Computed values

Within r2SCAN, LaIr2B2C [I4/mmm] is found to have a net magnetization of 0.0 μB per atom.